ordered ZrIn0.5Al0.375Ga0.125 [I4/mmm]
functional: LAK
remark: doubtful: it includes the strain energy of another functional's geometry
formation energy: -0.44 eV per atom

Hf2TiSe6 [R-3]
functional: HSE06+D3
calculated bandgap: 0.70 eV

Ba2CdPb7 [P-4m2]
functional: DFT (PBEsol)
N(E) within ~0.2 eV of E_F: 0.512 states/eV per atom

MoCo3Si4 [R3]
functional: GFN1-xTB (tight binding)
cell volume per atom: 13.0 Å^3/atom

vysotskite (PdS) [P42/m], +2.4% uniaxial strain along [100], other dimensions held
functional: BEEF-vdW
calculated bandgap: 0.00 eV
measured: PdS (P42/m): band gap = 1.6 eV (approximate, n-type)

C26H16 [P-1], at 2 GPa
functional: r2SCAN+D3(BJ)
longest C bond length in the first coordination shell: 1.453 angstrom
ΔV/V_0: -10.38 %

ScB6As7 [R3]
functional: DFT (PBEsol)
conduction-band effective mass: 0.73 m_e

CdTi2Mo [P4/mmm]
functional: LAK
N(E) within ~0.2 eV of E_F: 0.876 states/eV per atom
Fermi velocity averaged over the Fermi surface: 2.853 10⁵ m/s

Cr3MnO8 [Cm]
functional: DFT (PBEsol)
cell volume per atom: 10.7 Å^3/atom

Sr2NiPt3Si4 [P-4m2]
functional: r2SCAN+SOC
calculated bandgap: 0.00 eV

Zr2CuAsP [P3m1], at 10 GPa
functional: hybrid DFT (HSE06)
cell volume per atom: 16.0 Å^3/atom

AlBNP [C2/m], at 5 GPa
functional: MN15-L
directionally averaged hole effective mass (harmonic mean): 0.647 m_e